DFT results

## tetragonal HfO<sub>2</sub> (P42/nmc) with cation sites 6.25% occupied by Y and O sites 1.56% vacant for compensation and 3.12% vacant uncompensated, fully relaxed Hf<sub>30</sub>Y<sub>2</sub>O<sub>61</sub> supercell, one special quasi-random structure
r²SCAN+rVV10 results
remark: the cell is held, and may deform if free
average transverse effective charge Z*<sub>T</sub> of Y: 4.00 e
average transverse effective charge Z*<sub>T</sub> of Hf: 5.13 e
average transverse effective charge Z*<sub>T</sub> of O: -2.65 e

## Si(111) surface with each topmost Si atom bonded to one H atom, etch step (*Si)Si(OH)3 + H2O(g) + NH3(g) → *SiH + NH3(g) + Si(OH)4(g) (H2O breaking the last Si-Si back bond, with NH3 as the proton's relay; once the site has reacted with 2 H2O), 1.15 nm² slab model
transition-state theory on HSE06-D3(BJ)//r²SCAN+rVV10 results
remark: r2SCAN+rVV10 missed its lab check on barriers; a higher saddle may lie on the way
log₁₀ of the surface reaction rate constant k (s⁻¹) from the adsorbed state at 25 °C: -5.2
log₁₀ of the surface reaction rate constant k (s⁻¹) from the adsorbed state at 250 °C: 1.6
log₁₀ of the surface reaction rate constant k (s⁻¹) from the adsorbed state at 600 °C: 5.1